First-principles data

Crystal & Space group & System & Method & Result & experiment \\
\hline
Ni$_{34}$Mn$_{3}$O$_{40}$ & I4/mmm & - & r²SCAN+U & density 6.40 g/cm³; energy above competing phases 7 meV/atom & - \\
SmCrB$_{4}$ & Pbam & non-spin-polarized & DFT-r2SCAN & density 6.73 g/cm³ & - \\
PdTeIBr & P$\bar{1}$ & - & rev-vdW-DF2 & density 6.44 g/cm³; energy above competing phases -9 meV/atom & - \\
Sb$_{2}$TeSe$_{2}$ & R$\bar{3}$m & - & r²SCAN+D3 & density 6.09 g/cm³; energy above competing phases 47 meV/atom & - \\
MgAs$_{2}$ & I4$_{1}$22 & - & r²SCAN+rVV10 & density 4.04 g/cm³; energy above competing phases 48 meV/atom; cohesive energy 3.06 eV/atom & - \\
Ca$_{3}$NF$_{3}$ & Pm$\bar{3}$m & - & r²SCAN+rVV10 & density 2.94 g/cm³; energy above competing phases 42 meV/atom; cohesive energy 5.13 eV/atom & - \\
YCoGa$_{3}$Ge & Cmcm & - & DFT-r2SCAN & density 7.07 g/cm³; energy above competing phases 44 meV/atom; cohesive energy 3.99 eV/atom; states at Fermi level 0.32 per eV per atom & - \\
AgRhS$_{2}$ & R$\bar{3}$m & - & r²SCAN+rVV10 & density 5.99 g/cm³; energy above competing phases -5 meV/atom; cohesive energy 4.24 eV/atom & - \\
RbPd$_{2}$Se$_{3}$ & P$\bar{3}$m1 & - & DFT-r2SCAN & density 5.44 g/cm³; energy above competing phases 5 meV/atom; cohesive energy 3.46 eV/atom & - \\
La$_{3}$SCl$_{3}$ & Pm$\bar{3}$m & - & r²SCAN+rVV10 & density 4.74 g/cm³; energy above competing phases 75 meV/atom; cohesive energy 5.09 eV/atom; states at Fermi level 0.58 per eV per atom & - \\
Co$_{2}$VAl & Fm$\bar{3}$m & - & DFT-r2SCAN & density 6.96 g/cm³; energy above competing phases -82 meV/atom; cohesive energy 4.85 eV/atom; states at Fermi level 0.28 per eV per atom & - \\
BeCN$_{2}$ & I$\bar{4}$m2 & - & DFT-r2SCAN & density 2.15 g/cm³; energy above competing phases 57 meV/atom; cohesive energy 5.79 eV/atom & - \\
Na$_{3}$HgF$_{7}$ & Cm & - & DFT-r2SCAN & density 4.35 g/cm³; energy above competing phases 42 meV/atom; cohesive energy 2.97 eV/atom & - \\
CsPb$_{12}$ & I4/mmm & - & DFT-r2SCAN & density 9.84 g/cm³; energy above competing phases 23 meV/atom; cohesive energy 2.71 eV/atom; states at Fermi level 0.47 per eV per atom & - \\
Ca$_{3}$AlN$_{3}$ & P6$_{3}$/m & - & DFT-r2SCAN & density 2.81 g/cm³; energy above competing phases 70 meV/atom; cohesive energy 4.60 eV/atom & Ca3AlN3 (monoclinic, P21/c): density = 2.993 g/cm³ (single crystal, calculated from X-ray cell) \\
Ca$_{3}$PbSe$_{4}$ & Pmmm & - & DFT-r2SCAN & density 4.92 g/cm³; energy above competing phases 15 meV/atom; cohesive energy 4.29 eV/atom & - \\
CaWO4 & I41/a & - & r²SCAN+rVV10 & density 6.24 g/cm³; energy above competing phases -135 meV/atom; cohesive energy 6.58 eV/atom & density = 6.1 g/cm³ (scheelite, single crystal) \\
LiNb2B6 & P6/mmm & - & r²SCAN+rVV10 & density 5.34 g/cm³; energy above competing phases -23 meV/atom; cohesive energy 6.54 eV/atom; states at Fermi level 0.21 per eV per atom & - \\
bct triiron boride & - & - & DFT-r2SCAN & density 7.50 g/cm³; energy above competing phases 38 meV/atom; cohesive energy 5.19 eV/atom; states at Fermi level 0.50 per eV per atom & density = 7.3 g/cm³ (tetragonal, theoretical density) \\
InTa$_{7}$O$_{19}$ & P$\bar{6}$c2 & - & r²SCAN+rVV10 & density 8.49 g/cm³; energy above competing phases 35 meV/atom; cohesive energy 7.26 eV/atom & - \\
KPt$_{2}$Ge$_{2}$ & I4/mmm & - & DFT-r2SCAN & density 8.46 g/cm³; energy above competing phases 54 meV/atom; cohesive energy 4.47 eV/atom; states at Fermi level 0.59 per eV per atom & - \\
Ti$_{4}$Rh$_{3}$ & I4/mmm & - & DFT-r2SCAN & density 7.92 g/cm³; energy above competing phases 26 meV/atom; cohesive energy 5.73 eV/atom; states at Fermi level 0.98 per eV per atom & - \\
Gd$_{3}$YO$_{6}$ & R$\bar{3}$ & - & DFT-r2SCAN & density 7.00 g/cm³; energy above competing phases 15 meV/atom; cohesive energy 7.06 eV/atom & - \\
SmMoO$_{4}$F & P2$_{1}$/c & - & DFT-HSE06 & density 5.28 g/cm³ & - \\
In3O4 & Fd-3m & - & DFT-r2SCAN & density 6.82 g/cm³; energy above competing phases 117 meV/atom; cohesive energy 4.30 eV/atom; states at Fermi level 0.19 per eV per atom & - \\
Ca2Zr3O8 & C2/m & - & DFT-r2SCAN & density 4.30 g/cm³; energy above competing phases 59 meV/atom; cohesive energy 6.94 eV/atom & - \\
Hf3Zr2Si4 & P41212 & - & DFT-r2SCAN & density 8.53 g/cm³; energy above competing phases -14 meV/atom; cohesive energy 6.38 eV/atom; states at Fermi level 0.53 per eV per atom & - \\
MgZn3Se4 & P-43m & - & DFT-r2SCAN & density 4.71 g/cm³; energy above competing phases 14 meV/atom; cohesive energy 3.02 eV/atom & - \\
Zr2Ti3Si4 & P21/c & - & DFT-r2SCAN & density 4.99 g/cm³; energy above competing phases -76 meV/atom; cohesive energy 5.86 eV/atom; states at Fermi level 0.56 per eV per atom & - \\
Ca$_{4}$SiN$_{4}$ & P2$_{1}$/c & - & DFT-r2SCAN & density 3.04 g/cm³; energy above competing phases -8 meV/atom; cohesive energy 4.83 eV/atom & - \\
LiMn$_{2}$Al$_{8}$ & Cm & - & DFT-r2SCAN & density 3.39 g/cm³; energy above competing phases 40 meV/atom; cohesive energy 3.51 eV/atom; states at Fermi level 0.44 per eV per atom & - \\
Sr3BiO6 & R-3 & - & DFT-r2SCAN & density 5.40 g/cm³; energy above competing phases 91 meV/atom; cohesive energy 4.65 eV/atom; states at Fermi level 0.70 per eV per atom & - \\